Calculated properties

| Formula | System | Functional | Mean separation of the defect's carbon atom from 2 neighbouring molybdenum atoms [Å] | Total magnetic moment (spin contribution) [μB] |
|---|---|---|---|---|
| 2H-MoS2 | defect pair of C at the S position and Ti at the Mo position, 2H phase, experimental lattice parameters, 0 charge state, Cs symmetry | r²SCAN | 1.991 | 0 |